First-principles data

SrIr2BeB (space group Fdd2) / r²SCAN / density ρ 10.13 g/cm3 / energy relative to the most stable decomposition products 20 meV per atom / E_coh per atom 5.81 eV/atom / D(EF) 0.28 per eV per atom
MoTi4N5 (space group I4/m) / r²SCAN / ΔEf -1.6 eV/atom
In3TlP4S16 (space group P-4) / HSE06+D3 / total magnetic moment per atom 0.0 μ_B/atom
Ac3O4 (space group P-31m) / r²SCAN / density ρ 8.69 g/cm3 / energy relative to the most stable decomposition products 35 meV per atom / E_coh per atom 6.53 eV/atom
Zr2Gd2O7 (space group Ama2) / HSE06 / computed energy gap 5.2 eV
Tl2TeO4 (space group P42/mbc) / r²SCAN / volume 19 Å3/atom
Ba8LaZn3Ta6O27 (space group P-31m) / r²SCAN / volume 14 Å3/atom
Ba5Bi2O2 (space group Pnma) / r²SCAN+rVV10 / computed energy gap 1.2 eV
GaPd2LiSe4 (space group P4/nmm) / r²SCAN / volume 22 Å3/atom
GaRhTa6 (space group Pm-3), neutral Ga monovacancy / r²SCAN / total magnetic moment difference (cell with one vacancy minus perfect cell) 0.00 μ_B
GaCo35Y11CeB24 (space group Amm2) / r²SCAN / ΔEf -0.4 eV/atom
AgCuMgSiS4 (space group I-4), (110) surface, slab: large / the study of adsorption in HSE06+D4 (starting from r²SCAN's structures) / E_ads of CO (HSE06+D4) -0.86 eV
In4Se3S3 (space group I-4m2) / r²SCAN+rVV10 / density ρ 5.08 g/cm3 / energy relative to the most stable decomposition products 17 meV per atom / E_coh per atom 3.50 eV/atom
Sc3Ru4Bi (space group Im-3m), (110) surface / RPBE (remark: on the ScRu side of (110), nearest to Ru) / dissociative adsorption barrier of gas-phase N2 (RPBE) 0.11 eV
V8Bi7SrO32 (space group P1) / r²SCAN / density ρ 6.39 g/cm3 / energy relative to the most stable decomposition products 28 meV per atom / E_coh per atom 5.21 eV/atom
PtRbCs3Te (space group Pmn2_1), (100) surface plane / r²SCAN+rVV10 / specific surface energy 0.3 J/m2
Be2ZnS3 (space group Cmc2_1), (100) surface plane / r²SCAN+rVV10 / VBM depth below vacuum 6.9 eV
SnRb2P2 (space group Ibam), (130) surface plane / r²SCAN / specific surface energy 0.2 J/m2
ZnTiSiO5 (space group Cc) / DD-r²SCANH with spin-orbit coupling / energy by which the lowest direct gap exceeds the band gap with the DD-r2SCANH functional 0.10 eV
Re23OsAl24Si24 (space group Amm2), temperature: 1200 / PET-MAD, by classical dynamics at 300 K / linear thermal expansivity at room temperature by molecular dynamics using a universal machine-learned force field 8.6 ppm/°C
Mo2Mn3CoN6 (space group R3m) / r²SCAN / elastic shear modulus 123 GPa / Young's modulus 317 GPa
TaSnS3 (space group P-1) / r²SCAN+rVV10 / volume 22 Å3/atom
layered alpha-AlLiO2 / r²SCAN / splitting between the lowest and next conduction bands at the conduction band minimum 1.92 eV / smallest separation ΔE_min to the next band for near-edge hole states 0.06 eV / effective hole mass mh* along the direction of smallest mass 0.91 m_e / effective hole mass mh* along the direction of largest mass 4.13 m_e / energy separation between the VBM and the opposite-spin valence band edge 0.00 eV / splitting between the top two valence bands at the VBM 0.38 eV
RbTa3O9 (space group C2/m) / HSE06 / ΔEf -2.6 eV/atom